crystal & symmetry & system & functional & remark & result \\
\hline
InMgPt$_{4}$La$_{4}$ & P4/m & - & DFT (LDA) & - & bulk modulus 95 GPa \\
CoMnSe$_{2}$ & P-4m2 & ultrathin sheet, 2-layer & DFT-HSE06 & doubtful & maximum site-projected spin moment 4.087 Bohr magnetons \\
MgHgZn2S4 & Cm & - & r2SCANh+SOC & - & V/N 21.7 A^3/atom \\
Zn$_{6}$ZrY & P-6m2 & - & DFT-PBEsol & - & density of states N(E) averaged over approximately E$_{F}$ ± 0.4 eV 0.439 states/eV per atom \\